RPBE gives a carbon dopant on a nitrogen site (C_N) (next to 2 Mo and 4 Ti) in tetragonal TiMoN (space group I-4m2) (under +0.8% of biaxial strain in the (001) plane, 25% C) a mean density of states in a window of roughly ±0.4 eV centred on EF of 0.695 states/eV per atom.
DFT (PBE) gives face-centered cubic hafnium metal a mean density of states in a window of roughly ±0.4 eV centred on EF of 1.396 states/eV per atom.
DFT (PBEsol) gives a nitrogen dopant on a carbon site (N_C) (site 1 of 6) in trigonal NbSiC2 (space group P3m1) (5.56% N) a mean density of states in a window of roughly ±0.4 eV centred on EF of 0.198 states/eV per atom.
PBE+D3(BJ) predicts that a phosphorus dopant on a selenium site (P_Se) (site 1 of 3) in trigonal PdTeSe (space group P3m1) (1 in 12) has a mean density of states in a window of roughly ±0.4 eV centred on EF of 0.461 states/eV per atom.
PBE+D3(BJ) gives a neutral S vacancy in Pt2SSe3 (space group P3m1) (24-atom cell) a mean density of states in a window of roughly ±0.4 eV centred on EF of 0.309 states/eV per atom.
DFT (r2SCAN) gives orthorhombic PtCuAsS2 (space group Cmc2_1) (remark: doubtful: the average over energy may be far from the value at the Fermi level itself, and can even change the other way) a mean density of states in a window of roughly ±0.4 eV centred on EF of 0.181 states/eV per atom.
DFT (PBE) predicts that tetragonal Pd5CdAs (space group P4/mmm) has a mean density of states in a window of roughly ±0.4 eV centred on EF of 0.383 states/eV per atom.
DFT (PBEsol) gives cubic KBa (space group Pm-3m) a mean density of states in a window of roughly ±0.4 eV centred on EF of 1.470 states/eV per atom, a polarization-averaged intraband plasma energy of 2.916 eV, a directionally averaged resistivity–mean free path product of 25.46 10⁻¹⁶ Ω m² and a mixing energy relative to K and Ba in the Im-3m structure of 164.3 meV per atom.
DFT (PBEsol) predicts that a neutral Ta vacancy in theta-TaN (space group P-6m2) (36-atom cell) has a mean density of states in a window of roughly ±0.4 eV centred on EF of 0.195 states/eV per atom.
DFT (PBEsol) predicts that trigonal In2GaNAs2 (space group P3m1) has a mean density of states in a window of roughly ±0.4 eV centred on EF of 0.093 states/eV per atom.
DFT (PBE) predicts that tetragonal Sr3VRuO7 (space group I4mm) (remark: doubtful) has a mean density of states in a window of roughly ±0.4 eV centred on EF of 0.380 states/eV per atom.
DFT (LDA) gives beta-Bi2Pd a mean density of states in a window of roughly ±0.4 eV centred on EF of 0.391 states/eV per atom.
DFT (PBE) predicts that tetragonal MnCo3PtNi3 (space group P-4m2) has a mean density of states in a window of roughly ±0.4 eV centred on EF of 1.357 states/eV per atom, a spin polarization near EF of -24.56 % and a largest local magnetic moment (spin contribution) of 2.751 μB.
DFT (LDA) gives a neutral Cu interstitial in rock-salt ScAs (space group Fm-3m) (32-atom cell) a mean density of states in a window of roughly ±0.4 eV centred on EF of 0.191 states/eV per atom.
r²SCAN+rVV10 gives a neutral niobium-on-hafnium antisite defect (Nb_Hf) in tetragonal HfZrNbN3 (space group I4mm) (30-atom cell) a mean density of states in a window of roughly ±0.4 eV centred on EF of 0.308 states/eV per atom.
DFT (LDA) predicts that a zinc dopant on a nickel site (Zn_Ni) in orthorhombic nickel monosilicide (space group Pmmn) (1 in 16) has a mean density of states in a window of roughly ±0.4 eV centred on EF of 0.330 states/eV per atom.
PBE+D4 predicts that neutral boron at an interstitial site (B_i) in orthorhombic CuAl7 (space group Pmmm) (32-atom cell) (remark: doubtful) has a mean density of states in a window of roughly ±0.4 eV centred on EF of 0.356 states/eV per atom.
PBE+D3(BJ) gives a neutral tellurium-on-niobium antisite defect (Te_Nb) (next to 2 Se and 4 Te) in monoclinic NbSeTe (space group Cm) (27-atom cell) a mean density of states in a window of roughly ±0.4 eV centred on EF of 0.476 states/eV per atom.
DFT (PBE) gives a neutral vacancy on the carbon sublattice (V_C) (next to 3 Hf and 3 Ta) in monoclinic Hf2Ta3C5 (space group C2/m) (30-atom cell) a mean density of states in a window of roughly ±0.4 eV centred on EF of 0.269 states/eV per atom.
DFT (PBE) gives ilmenite MnCoO3 (remark: not the ground state) a mean density of states in a window of roughly ±0.4 eV centred on EF of 0.553 states/eV per atom, a spin polarization near EF of -58.30 % and a largest local magnetic moment (spin contribution) of 2.824 μB.
DFT (PBEsol) predicts that orthorhombic Co2NiRuSi8 (space group Fmmm) has a mean density of states in a window of roughly ±0.4 eV centred on EF of 0.351 states/eV per atom.
DFT (PBE) gives a neutral single vacancy (V_Zr) in α-zirconium (space group P6_3/mmc) (36-atom cell) a mean density of states in a window of roughly ±0.4 eV centred on EF of 1.150 states/eV per atom.
DFT (PBEsol) gives a sheet of NbWS4 a mean density of states in a window of roughly ±0.4 eV centred on EF of 0.437 states/eV per atom.
DFT (PBE) predicts that a sheet of Sn3GeTe4Se4 has a mean density of states in a window of roughly ±0.4 eV centred on EF of 0.443 states/eV per atom.